DFT results

compound	symmetry	system	functional	result
alpha-SnO	P4/nmm, #129	+2.4% biaxial strain in the (001) plane, other dimensions held	optB88-vdW	elastic strain energy 10.41 meV per atom; mean in-plane stress (negative in compression) 3.406 GPa
Rb2PbO3	Cmcm, #63	+0.8% uniaxial strain along [100]	PBE+D3	elastic strain energy 0.248 meV per atom; uniaxial normal stress (compression negative) 0.447 GPa
V6GaSi	Pm-3, #200	+3% biaxial strain in the (001) plane, other dimensions held	MACE-MPA-0 (machine-learned potential)	elastic strain energy 20.95 meV per atom; mean in-plane stress (negative in compression) 8.072 GPa
Ti5CN4	I4/m, #87	-0.8% biaxial strain in the (001) plane	CHGNet 0.3.0 (machine-learned potential)	elastic strain energy 1.524 meV per atom; mean in-plane stress (negative in compression) -2.984 GPa
YSc2N3	C2/m, #12	+1% biaxial strain in the (001) plane	MACE-MPA-0+D3(BJ) (machine-learned potential)	elastic strain energy 3.321 meV per atom; mean in-plane stress (negative in compression) 4.262 GPa
BaHg2Si2Se7	Pc	+3% biaxial strain in the (001) plane	PET-MAD-S 1.6 (machine-learned potential)	elastic strain energy 4.907 meV per atom; mean in-plane stress (negative in compression) 0.825 GPa
enargite Cu3AsS4	-	+1.6% biaxial strain in the (001) plane, other dimensions held	PET-MAD-S 1.6 (machine-learned potential)	elastic strain energy 5.309 meV per atom; mean in-plane stress (negative in compression) 2.798 GPa
Mg2ZnO3	C2/m, #12	-3% biaxial strain in the (001) plane, other dimensions held	rigid-ion Morse (force field)	elastic strain energy 24.58 meV per atom; mean in-plane stress (negative in compression) -15.28 GPa